| Crystal | Symmetry | Case | Theory | Remark | Fermi contact term for ³⁵Cl [MHz] | b(³⁵Cl) (with A∥ = a + 2b) [MHz] |
|---|---|---|---|---|---|---|
| alpha-Al2O3 | R-3c, no. 167 | (Cl_O + Zn_Al) complex, charge +1, spin 1/2, about C1 symmetry, nucleus: Cl with 3 Al at 2.14 to 2.25 Å and 1 Zn at 2.41 Å, part of the defect, 2.7 Å from the atom with the most spin | HSE06 | the isotropic part lacks core polarization; in a test radical the isotropic part was over 25% off the all-electron value | 0.92 | 2.17 |
| monoclinic ZrO2 | P21/c | Cl on O's site next to F on O's site, charge +1, spin 1/2, on the O site with 3 Zr at a mean 2.09 Å and the O site with 3 Zr at a mean 2.09 Å, about C1 symmetry, nucleus: Cl with 3 Zr at 2.45 to 2.64 Å, 1 F at 2.61 Å and 3 O at 2.69 to 2.79 Å, part of the defect, 2.45 Å from the atom with the most spin | r2SCAN on HSE06 geometries | the isotropic part lacks core polarization; in a test radical the isotropic part was over 25% off the all-electron value | -1.35 | 0.88 |